Computed values

We ran PET-OMat-S (machine-learned potential) on CrIrAl2 (Fm-3m) and found that its longitudinal speed of sound in a polycrystal is 5.525 km/s, its transverse speed of sound in a polycrystal is 3.085 km/s and its elastic Debye temperature is 425.6 K. When monoclinic GaAl<sub>2</sub>PSb<sub>2</sub> (No. 8) is calculated with DFT (PBEsol), the longitudinal speed of sound in a polycrystal is 5.025 km/s, the transverse speed of sound in a polycrystal is 2.837 km/s and the elastic Debye temperature is 318.2 K. We ran DFT (PBEsol) on monoclinic WNi<sub>4</sub> (No. 12) and found that its longitudinal speed of sound in a polycrystal is 5.088 km/s, its transverse speed of sound in a polycrystal is 2.197 km/s and its elastic Debye temperature is 325.0 K. When Mo3Rh (Pm-3n) is calculated with SevenNet-0 (machine-learned potential), the longitudinal speed of sound in a polycrystal is 5.992 km/s, the transverse speed of sound in a polycrystal is 2.615 km/s and the elastic Debye temperature is 352.5 K. When triclinic Ru<sub>5</sub>PtAg<sub>4</sub>Cu<sub>4</sub> (No. 2) is calculated with r2SCAN meta-GGA, the longitudinal speed of sound in a polycrystal is 4.793 km/s, the transverse speed of sound in a polycrystal is 2.447 km/s and the elastic Debye temperature is 336.3 K. When monoclinic ordered Ga<sub>0.2</sub>In<sub>0.8</sub>As<sub>0.3</sub>P<sub>0.1</sub>Sb<sub>0.6</sub> (No. 6) is calculated with PET-MAD-S 1.6 (machine-learned potential), the longitudinal speed of sound in a polycrystal is 3.798 km/s, the transverse speed of sound in a polycrystal is 2.049 km/s and the elastic Debye temperature is 217.2 K. We ran PET-OMat-S (machine-learned potential) on monoclinic ordered Al<sub>0.375</sub>Ga<sub>0.625</sub>P<sub>0.25</sub>Sb<sub>0.75</sub> (No. 6) and found that its longitudinal speed of sound in a polycrystal is 4.459 km/s, its transverse speed of sound in a polycrystal is 2.561 km/s and its elastic Debye temperature is 279.9 K. We ran DFT (PBEsol) on HfSc5Ru4Ni2 (I4/mmm) and found that its longitudinal speed of sound in a polycrystal is 5.508 km/s, its transverse speed of sound in a polycrystal is 2.952 km/s and its elastic Debye temperature is 391.5 K. When PdPt5AlIn (Immm) is calculated with DFT (PBEsol), the longitudinal speed of sound in a polycrystal is 4.517 km/s, the transverse speed of sound in a polycrystal is 2.221 km/s and the elastic Debye temperature is 299.7 K. We ran WC on monoclinic ordered Zn<sub>0.5</sub>Cd<sub>0.5</sub>O<sub>2</sub> (No. 14) and found that its longitudinal speed of sound in a polycrystal is 5.758 km/s, its transverse speed of sound in a polycrystal is 2.833 km/s and its elastic Debye temperature is 426.2 K. When tetragonal WFePt<sub>2</sub> (No. 139) is calculated with DFT (PBEsol), the longitudinal speed of sound in a polycrystal is 5.069 km/s, the transverse speed of sound in a polycrystal is 2.762 km/s and the elastic Debye temperature is 380.2 K. We ran DFT (PBEsol) on CoAg2Cu (R3m) and found that its longitudinal speed of sound in a polycrystal is 4.586 km/s, its transverse speed of sound in a polycrystal is 2.199 km/s and its elastic Debye temperature is 305.8 K.